{"formula": "InSiAsO6", "sg": "P312", "xc": "r²SCAN", "mass per unit volume [g/cm3]": 5.81, "E_compound − E_competing phases [meV atom⁻¹]": 21, "cohesive energy (E_coh) [eV atom⁻¹]": 5.05}
{"formula": "yttrium oxytelluride (Y2O2Te)", "sg": "I4/mmm", "xc": "the study of doping limits (r2SCAN, against HSE06's band edges)", "E_pin(p-type) − E_VBM [eV]": -0.19}
{"formula": "HgIn2SiSe4S2", "sg": "P-4", "xc": "r2SCAN+rVV10", "E_f [eV atom⁻¹]": -0.54}
{"formula": "TiCu4S4", "sg": "R3m", "xc": "HSE06", "theoretical direct band gap [eV]": 2.00, "mass per unit volume [g/cm3]": 4.26, "E_compound − E_competing phases [meV atom⁻¹]": -59}
{"formula": "CuLiNaRbTe2", "sg": "P4mm", "xc": "HSE06+D3", "theoretical direct band gap [eV]": 1.91, "theoretical band gap including spin-orbit coupling [eV]": 1.69, "mass per unit volume [g/cm3]": 4.83, "E_compound − E_competing phases [meV atom⁻¹]": 34}
{"formula": "OsRuWMg", "sg": "F-43m", "xc": "r²SCAN", "mean atomic volume [Å3/atom]": 14.6}
{"formula": "V2TeO7", "sg": "P212121", "case": "(001) facet", "xc": "r²SCAN", "surface energy [J m-2]": 0.07}
{"formula": "TiO2-II", "sg": "Pbcn", "xc": "r2SCAN+rVV10 (on a learned potential's structures, which DFT didn't relax again where its forces were small, with any size correction from that potential's own relaxations)", "activation energy for oxygen migration by the vacancy mechanism along the most favourable path [eV]": 1.15}